Simulation summary

* InTlRb2S4 (space group C222, orthorhombic): r2SCAN+rVV10 volumetric mass density 4.66 g cm⁻³, decomposition energy (negative if stable) 27 meV/atom, E_coh 3.33 eV/atom
* ordered Bi2Te1.5Se1.5 (space group R-3m, rhombohedral): r2SCAN+rVV10 volumetric mass density 7.53 g cm⁻³, decomposition energy (negative if stable) 1 meV/atom, E_coh 2.95 eV/atom
* AlBe8Fe3 (space group I-42d, tetragonal): DFT-r2SCAN volumetric mass density 4.17 g cm⁻³, decomposition energy (negative if stable) 13 meV/atom, E_coh 4.20 eV/atom, electronic density of states at the Fermi level N(EF) 0.30 per eV per atom
* Al8C3N4 (space group R-3m, rhombohedral): DFT-r2SCAN volumetric mass density 3.10 g cm⁻³, decomposition energy (negative if stable) 115 meV/atom, E_coh 5.57 eV/atom, electronic density of states at the Fermi level N(EF) 0.092 per eV per atom [lab value: density = 3.05 g/cm³]